| Formula | Space group | System | expt. | Method | Result |
|---|---|---|---|---|---|
| Bi14Mg3Ni5As2O48 | Cmmm | - | - | r2SCAN+U | density 7.93 g/cm³; energy above competing phases 57 meV/atom; states at Fermi level 0.01 per eV per atom |
| C49O | R3m | - | - | HSE06 | volume 5.6 Å³ per atom |
| Li$_{2}$Mo$_{3}$Te$_{4}$ | #146 | - | - | r2SCAN+rVV10 | magnetic moment 0.00 μB per atom |
| Mg$_{3}$Ni$_{5}$Pt | #166 | (01$\bar{1}$8)-oriented surface | - | r2SCAN | surface energy 1.73 J/m² |
| KCoGa4 | Pmma | (001) surface, no spin | - | r2SCAN+rVV10 | work function 1.83 eV |
| Sr$_{3}$Al$_{2}$P$_{4}$ | #15 | sodium substituting for strontium (NaSr) | - | derived from HSE06, and from the study of a defect (r2SCAN, against HSE06's band edges) | distance of the dopant's acceptor level from the nearer band edge 0.16 eV |
| AuReN$_{2}$ | #131 | (101)-oriented surface | - | r2SCAN | work function 5.28 eV |
| Tl$_{3}$PO$_{4}$ (thallium(I) orthophosphate) | #173 | - | - | r2SCAN | electronic permittivity by r2SCAN 4.68 |
| HgZn$_{2}$Te$_{3}$ | #9 | hydrogen interstitial ($\mathrm{H_{i}}$) | - | the study of a defect (r2SCAN+rVV10, against HSE06's band edges) | defect's formation energy in mid-gap, under the growth that favours it 1.85 eV |
| NiHg | #221 | - | NiHg (AuCu (L1_0) type, P4/mmm): density = 15.4 g/cm³ (X-ray density, X-ray diffraction) | r2SCAN | density 14.30 g/cm³; cohesive energy 2.33 eV/atom; states at Fermi level 0.578 per eV per atom |
| Ni4ZnGa3Pb | P4/nmm | - | - | PBEsol | volume 13.7 Å³ per atom |
| CrVO$_{5}$ | #11 | (10$\bar{1}$)-oriented surface | - | r2SCAN+U+rVV10 | ionization energy 7.99 eV |